We ran HSE06 on r2SCAN geometries on an O atom (bonded to 3 Ga; 3.95 Å from the defect) at interstitial H (charge +1; as a hydroxyl; nearest metals Zn at 2.3 Å, Ga at 2.4 Å, Zn at 2.5 Å, Ga at 2.7 Å and Ga at 3.2 Å) in amorphous Ga-Zn oxide (Ga:Zn = 2:1) (remark: such values missed their lab check; a learned potential made the glass; includes a lasting rearrangement of the glass) and found that its C_Q (e²qQ/h) of ¹⁷O is 6.69 MHz.

When the yttrium-lithium pair (Y_Hf–Liᵢ) in baddeleyite-type HfO₂ (charge -1, spin 1/2, about C1 symmetry, nucleus: Y with 7 O at 2.16 to 2.33 Å, part of the defect, 3.51 Å from the atom with the most spin) is calculated with PBEsol on HSE06 geometries (remark: hardly checked against measurements for such a metal; this charge is never the stable one; the isotropic part lacks core polarization), the isotropic hyperfine constant a of yttrium-89 is -0.16 MHz and the anisotropic ⁸⁹Y hyperfine parameter b (A∥ = a + 2b) is -0.09 MHz.

When the reaction Si-N + HBr → Si-Br + H-N of one molecule with one Si-N bond in Si₅₂N₅₆H₁₆ model of Si-rich a-SiN:H with 13% hydrogen content (at one 1.73 Å bond picked as typical, with the attacked Si bonded to 1 H and 3 N, and the leaving N to 1 H and 2 Si at angles of 107° and 149° to the bond, before the molecule comes) is calculated with r2SCAN+rVV10 (remark: the glass is a bond-switching model), the Bader charge on Si at the site of attack is 3.01 e and the net atomic charge of the leaving N from Bader analysis is -1.95 e.

When an O atom (of a hydroxyl; neighbours Zn at 2.17 Å (which has 5 O), In at 2.19 Å (5 O), In at 2.34 Å (6 O); H at 0.969 Å; 0.97 Å from the defect) at interstitial H (charge +1; as a hydroxyl; nearest metals Zn at 2.5 Å, In at 2.6 Å, In at 2.6 Å, In at 3.0 Å and Zn at 3.2 Å) in amorphous In-Zn-O with In:Zn = 5:1 (convolved with a 1 eV broadening function, energies calibrated on the observed peak of ZnO) is calculated with r2SCAN with a full core hole (remark: such values missed their lab check; a learned potential made the glass), the E_onset (O K-edge, σ = 0.25 Mb) is 533.05 eV, the center of gravity of the O K-edge absorption from 528 to 548 eV is 538.74 eV, the position of the 1st of 3 absorption peaks at the O K edge is 535.0 eV, the position of the 2nd of 3 oxygen K-edge absorption peaks is 536.7 eV and the energy of the 3rd of 3 absorption maxima at the oxygen K edge is 540.4 eV.

When an O atom (bonded to 1 In, 1 Ga and 2 Zn; 3.85 Å from the defect) at two interstitial H from a split H2 (charge 0; as one H on metal and a hydroxyl; the metals nearest to either H are Zn at 1.7 Å, Zn at 1.8 Å, Zn at 2.2 Å, In at 2.6 Å and In at 2.8 Å) in amorphous In-Ga-Zn oxide (In:Ga:Zn = 2:1:3) is calculated with r2SCAN (remark: not checked against measurements; a learned potential made the glass; with the core hole its sign may differ), the initial-state chemical shift of the O 1s binding energy from its mean in the defect-free film is -0.27 eV and the change in the atom's initial-state O 1s binding energy on introducing the defect is -0.02 eV.

We ran LAK on F on N's site in a stack of amorphous HfO2 between TiN(001) electrodes (in the electrode's outer plane at interface 1, at a site bonded to 5 Ti, 8.6×10¹³ per cm²) (remark: one site in one model; only its sign was checked against measurements) and found that its shift in electron barrier height (positive if the EWF increases) is -0.07 eV.

We ran r2SCAN+rVV10 on the etch step *Ti + *I → TiI(g) (the Ti is an adatom, and takes I from the terrace) on (0001) surface of titanium carrying 0.8 I per nm² on the terrace (cell area 1.19 nm²) (remark: not checked against measurements; r2SCAN+rVV10's magnetism here may be an artefact) and found that its activation energy is 0.08 eV and its reverse reaction barrier with the products still adsorbed is 0.19 eV.

We ran r2SCAN on the Mo-F complex (substitutional Mo and off-center substitutional F on two Ru sites) in Ru (ruthenium) in P6$_{3}$/mmc, no. 194 (96-site supercell, 3.43 Å apart, on lattice sites 3.79 Å apart, sharing 2 host neighbours, F beside 3 Ru) and found that its nearest F–Ru separation is 2.15 angstrom and its off-center displacement of F is 0.72 angstrom.

When the reaction CO* → C* + O* on Si-terminated NbSi2(10-12) precovered with 11.7 O per nm² (A = 1.53 nm²) is calculated with RPBE//rev-vdW-DF2 (remark: not checked against measurements; the surface itself rearranges; the layer rearranges into a higher form than its reference, and a lower one may exist; the layer has a lower arrangement that the search missed; may include a further rebuilding of the surface), the ΔE of reaction with adsorbates at infinite separation is -0.53 eV.

We ran r2SCAN on ZrO₂ (polar orthorhombic, No. 29) doped with V on 12.5% of cation sites and N on 6.25% of anion sites (unstressed, a single quasi-random Zr₂₈V₄O₆₀N₄ supercell, uniform P reversal in which polar and spacer layers trade places) (remark: the same calculation in r2SCAN+rVV10 missed its lab check; the polar phase is strongly distorted; a more distorted form of the stress-free polar phase is lower; real films switch at far lower fields) and found that its ideal coercive field from the steepest point of the switching energy profile, forward is 7.5 MV/cm and its intrinsic coercive field from the maximum slope of the switching path, backward is 1.3 MV/cm.

When the reaction AlH(Me-amd)* → Al(Me-amd)* + H* on Al-terminated Ni2Al3(10-11) (Me-amd: N,N'-dimethylacetamidinate) is calculated with r2SCAN+rVV10//rev-vdW-DF2 (remark: this method puts whole depositions too far uphill), the ΔE of reaction with adsorbates at infinite separation is 0.14 eV.

When the zinc-fluorine pair (Zn_Ga–Fᵢ) in GaN (charge -1, spin 1/2, about Cs symmetry, nucleus: Ga with 4 N at 1.95 to 1.96 Å, 2.68 Å from the atom with the most spin) is calculated with HSE06 (remark: the isotropic part lacks core polarization), the A_iso(⁶⁹Ga) is -27.5 MHz and the b(⁶⁹Ga) (axial hf term, A∥ = a + 2b) is 0.77 MHz.

We ran PBEsol on W5Si3 in I4/mcm (W5Si3-type structure, in tension along [100], other stresses relaxed) and found that its true stress at 1% tensile strain is 3.73 GPa, its true stress at 2.5% tensile strain is 8.72 GPa, its true stress at 5% tensile strain is 15.3 GPa, its true stress at 7.5% tensile strain is 19.8 GPa, its true stress at 10% tensile strain is 22.4 GPa and its true stress at 12.5% tensile strain is 23.7 GPa.

When the recoil ejection of F from the surface of rearranged form of amorphous Al2O3 with F (kick along the outward normal to the F atom, which has 2 F-Al bonds to the surface and lies 1.58 Å below the highest atom, 1.11 nm² cell at 0 K, one trajectory after a recoil of 9.44 eV) is calculated with r2SCAN molecular dynamics (remark: a learned potential made the glass), the vertical rise Δz of F at 5.63 fs is 0.54 angstrom, the vertical rise Δz of F at 11.9 fs is 1.07 angstrom, the vertical rise Δz of F at 17.93 fs is 1.51 angstrom, the vertical rise Δz of F at 26.36 fs is 2.04 angstrom, the vertical rise Δz of F at 36.29 fs is 2.56 angstrom and the vertical rise Δz of F at 47.66 fs is 3.07 angstrom.

We ran r2SCAN on diffusion of the interstitial F along the coincidence interface of Si-terminated CoSi2(111) with β-Si3N4(0001) (4:1 surface unit cells, twist angle 0°, in-plane strain in Si₃N₄ of -1.2% and -1.2%) (remark: this method missed its lab check; an idealized interface; some host atoms leave their sites in the lowest form; depends on the coverage, as the cell is narrow) and found that its segregation energy of the defect from the CoSi₂ lattice interior (negative = trapped at the boundary) is -1.82 eV.

When cerium at the tungsten position in WO₃ in P2₁/c is calculated with r2SCAN with HSE06 band edges (remark: a further charge may be stable; not checked against measurements), the most positive stable charge state is 2 e and the lowest thermodynamically stable charge state is -2 e.